{"formula": "RbAgTiF6", "sg": "#149", "case": "fixed KAgTiF6 cell", "xc": "DFT-PBEsol", "wavenumber of the lowest-lying optical phonon at the Brillouin zone centre (negative if imaginary) [cm⁻¹]": -39.03, "mean clamped-ion dielectric constant": 2.414, "directionally averaged long-wavelength refractive index": 1.554, "birefringence n_∥ − n_⊥ relative to the optic axis": -0.127}
{"formula": "ordered W0.25Mo0.75SeTe", "sg": "#156", "case": "+1.12% shear, axes [1-100] and [11-20]", "xc": "r²SCAN+D3(BJ)", "wavenumber of the lowest-lying optical phonon at the Brillouin zone centre (negative if imaginary) [cm⁻¹]": 16.11}
{"formula": "BaSrAuP", "sg": "F-43m", "xc": "PET-MAD-S 1.6 (machine-learned potential)", "wavenumber of the lowest-lying optical phonon at the Brillouin zone centre (negative if imaginary) [cm⁻¹]": 71.29, "average lattice thermal conductivity at room temperature [W/(m·K)]": 1.071, "average κ_L at room temperature (isotopically pure) [W/(m·K)]": 1.072}
{"formula": "RbTe", "sg": "Pbam", "xc": "DFT-r2SCAN", "wavenumber of the lowest-lying optical phonon at the Brillouin zone centre (negative if imaginary) [cm⁻¹]": 26.67}
{"formula": "Ti2TaW2N5", "sg": "#156", "xc": "MACE-MPA-0 (machine-learned potential)", "wavenumber of the lowest-lying optical phonon at the Brillouin zone centre (negative if imaginary) [cm⁻¹]": 64.16}
{"formula": "ordered SrGa1.5Al0.5", "sg": "#8", "xc": "PET-MAD-S 1.6 (machine-learned potential)", "wavenumber of the lowest-lying optical phonon at the Brillouin zone centre (negative if imaginary) [cm⁻¹]": 85.48}
{"formula": "BSeF", "sg": "#160", "xc": "r²SCAN+D3(BJ)", "wavenumber of the lowest-lying optical phonon at the Brillouin zone centre (negative if imaginary) [cm⁻¹]": 211.7}
{"formula": "ordered In0.25Al0.75P", "sg": "#156", "xc": "SG4", "wavenumber of the lowest-lying optical phonon at the Brillouin zone centre (negative if imaginary) [cm⁻¹]": 51.72}
{"formula": "Pd4AuSn", "sg": "#12", "case": "[001] axis strained uniaxially by -0.75%", "xc": "DFT-r2SCAN", "wavenumber of the lowest-lying optical phonon at the Brillouin zone centre (negative if imaginary) [cm⁻¹]": 93.25}
{"formula": "CdZn5S3Te3", "sg": "#156", "xc": "PET-OMAD-S (machine-learned potential)", "wavenumber of the lowest-lying optical phonon at the Brillouin zone centre (negative if imaginary) [cm⁻¹]": 23.16, "average lattice thermal conductivity at room temperature [W/(m·K)]": 2.626, "lattice contribution to the thermal conductivity normal to the c axis at room temperature [W/(m·K)]": 3.362, "lattice thermal conductivity parallel to c (300 K) [W/(m·K)]": 1.154, "average κ_L at room temperature (isotopically pure) [W/(m·K)]": 2.695}
{"formula": "Sc2Ni2Ga", "sg": "#71", "xc": "PET-OMat-S (machine-learned potential)", "wavenumber of the lowest-lying optical phonon at the Brillouin zone centre (negative if imaginary) [cm⁻¹]": 99.76}
{"formula": "Ti2N2O", "sg": "#139", "xc": "DFT-HSE06", "wavenumber of the lowest-lying optical phonon at the Brillouin zone centre (negative if imaginary) [cm⁻¹]": 214.5}
{"formula": "TaMoPt2", "sg": "#47", "xc": "DFT-PBEsol", "wavenumber of the lowest-lying optical phonon at the Brillouin zone centre (negative if imaginary) [cm⁻¹]": 101.1, "e-ph coupling constant": 0.561, "electron MFP at room temperature [nm]": 5.407}
{"formula": "Zr2Al", "sg": "#140", "case": "[100] axis strained uniaxially by +4.5%", "xc": "DFT-r2SCAN", "wavenumber of the lowest-lying optical phonon at the Brillouin zone centre (negative if imaginary) [cm⁻¹]": 73.79}
{"formula": "ordered BaPdTe0.75Se0.25", "sg": "#44", "case": "biaxial ε_∥ = +3%, (010) plane", "xc": "DFT-r2SCAN", "wavenumber of the lowest-lying optical phonon at the Brillouin zone centre (negative if imaginary) [cm⁻¹]": 16.24}
{"formula": "Mn4AlC", "sg": "#97", "xc": "DFT-r2SCAN", "wavenumber of the lowest-lying optical phonon at the Brillouin zone centre (negative if imaginary) [cm⁻¹]": 132.9}
{"formula": "Ca2ScC3", "sg": "#71", "xc": "DFT-PBEsol", "wavenumber of the lowest-lying optical phonon at the Brillouin zone centre (negative if imaginary) [cm⁻¹]": 117.8}
{"formula": "Cu3Au-type Pt3Sn", "case": "biaxial ε_∥ = -1%, (001) plane", "xc": "DFT-HSE06", "wavenumber of the lowest-lying optical phonon at the Brillouin zone centre (negative if imaginary) [cm⁻¹]": 94.01}
{"formula": "silver(I) phosphate", "sg": "#164", "case": "ε = +1% along [11-20], all other strain components zero", "xc": "PET-OMAD-S (machine-learned potential)", "wavenumber of the lowest-lying optical phonon at the Brillouin zone centre (negative if imaginary) [cm⁻¹]": 49.16}
{"formula": "MgMoN2", "sg": "P63/mmc", "case": "+4.5% biaxial strain in the (10-10) plane", "xc": "vdW-DF3-opt1", "wavenumber of the lowest-lying optical phonon at the Brillouin zone centre (negative if imaginary) [cm⁻¹]": 95.78}
{"formula": "C54 TiGe2", "sg": "Fddd", "case": "-1% uniaxial strain along [001]", "xc": "DFT-HSE06", "wavenumber of the lowest-lying optical phonon at the Brillouin zone centre (negative if imaginary) [cm⁻¹]": 95.08}
{"formula": "RuRh4Co5", "sg": "#123", "xc": "DFT-r2SCAN", "wavenumber of the lowest-lying optical phonon at the Brillouin zone centre (negative if imaginary) [cm⁻¹]": 81.01}
{"formula": "Ti4Si2CN", "sg": "P-3m1", "xc": "HISS", "wavenumber of the lowest-lying optical phonon at the Brillouin zone centre (negative if imaginary) [cm⁻¹]": 129.6}
{"formula": "Co2AlSi2", "sg": "#164", "xc": "optPBE-vdW", "wavenumber of the lowest-lying optical phonon at the Brillouin zone centre (negative if imaginary) [cm⁻¹]": 194.1}
{"formula": "Ta3Ga", "sg": "#123", "xc": "DFT-r2SCAN", "wavenumber of the lowest-lying optical phonon at the Brillouin zone centre (negative if imaginary) [cm⁻¹]": 116.0}
{"formula": "Si7C", "sg": "#25", "case": "[010] axis strained uniaxially by -1.2%", "xc": "DFT-r2SCAN", "wavenumber of the lowest-lying optical phonon at the Brillouin zone centre (negative if imaginary) [cm⁻¹]": 137.0}
{"formula": "GaGeP", "sg": "#156", "case": "+4.5% shear, axes [0001] and [11-20]", "xc": "Hartree-Fock+SOC", "wavenumber of the lowest-lying optical phonon at the Brillouin zone centre (negative if imaginary) [cm⁻¹]": 80.79}
{"formula": "Nb2GaC MAX phase", "sg": "P63/mmc", "case": "-1.2% biaxial strain in the (11-20) plane", "xc": "PET-MAD-S 1.6 (machine-learned potential)", "wavenumber of the lowest-lying optical phonon at the Brillouin zone centre (negative if imaginary) [cm⁻¹]": 81.24}
{"formula": "anti-ReO3 cuprous nitride", "case": "[111] axis strained uniaxially by -1.5%", "xc": "MACE-MPA-0 (machine-learned potential)", "wavenumber of the lowest-lying optical phonon at the Brillouin zone centre (negative if imaginary) [cm⁻¹]": 85.96}
{"formula": "trimagnesium dinitride", "sg": "#194", "case": "biaxial ε_∥ = -1.5%, (0001) plane", "xc": "DFT-PBEsol", "wavenumber of the lowest-lying optical phonon at the Brillouin zone centre (negative if imaginary) [cm⁻¹]": 135.5}
{"formula": "HgZn5S3Te3", "sg": "#156", "xc": "DFT-PBEsol", "wavenumber of the lowest-lying optical phonon at the Brillouin zone centre (negative if imaginary) [cm⁻¹]": 15.38}
{"formula": "wurtzite cadmium(II) sulfide", "sg": "#186", "case": "[11-20] axis strained uniaxially by +1%", "xc": "DFT-PBEsol", "wavenumber of the lowest-lying optical phonon at the Brillouin zone centre (negative if imaginary) [cm⁻¹]": 43.49, "average lattice thermal conductivity at room temperature [W/(m·K)]": 13.94, "lattice contribution to the thermal conductivity normal to the c axis at room temperature [W/(m·K)]": 13.85, "lattice thermal conductivity parallel to c (300 K) [W/(m·K)]": 14.11, "average κ_L at room temperature (isotopically pure) [W/(m·K)]": 14.67, "expt.": "unstrained CdS (P63mc): thermal conductivity = 20 W/(m K) (300 K, approximate); unstrained CdS (greenockite, P63mc): thermal conductivity = 14 W/(m K) (in the basal plane); unstrained CdS (wurtzite, P63mc): thermal conductivity = 0.2 W/(cm K) (along c)"}